With r²SCAN+rVV10, we obtain for an individual tantalum atom adsorbed on the (111) surface of gold under an equibiaxial compressive strain of 3% (remark: functionals disagree on its spin) a d_min(adatom–Au) at the saddle point of the lowest-energy hopping path of 2.50 angstrom, a transition-state height above the clean surface's topmost atom, for the lowest-barrier hop of 1.69 angstrom, a q_Bader at the saddle point of the easiest hop of 1.30 e and a magnitude of the adatom's Hirshfeld magnetic moment (spin only) at the easiest hop's transition state of 1.21 μB.